Computed values

PBEsol on r2SCAN+rVV10 geometries gives a perovskite cell of 8 CaTiO3 units with co-substitution of 4 Ca by Bi and 4 Ti by Sc (one SQS supercell, zero stress, Cc symmetry, apc ≤ bpc ≤ cpc) (remark: not checked against measurements) an average calcium Born charge along a of 2.60 e, a mean Born effective charge Z*bb of Ca of 2.60 e, an average dynamical effective charge of calcium in the c direction of 2.70 e, an average bismuth Born charge along a of 4.54 e, a mean Born effective charge Z*bb of Bi of 4.54 e and an average dynamical effective charge of bismuth in the c direction of 4.54 e.